1. Cs2IrF6 [Fm-3m]: LAK (remark: doubtful: it includes the strain energy of another functional's geometry) ΔHf -2.53 eV/atom
2. Te2I [C2/m]: rev-vdW-DF2 volumetric mass density 5.556 g cm⁻³, average nearest-neighbor distance 2.993 Å, cell parameter a 14.49 Å, b-axis lattice constant 4.169 Å, cell parameter along the c axis 8.656 Å, angle β between the conventional lattice vectors a and c 119.1 °; vs observed: Te2I (Pnma): density = 5.86 g/cm³ (single crystal, observed density, direct density measurement)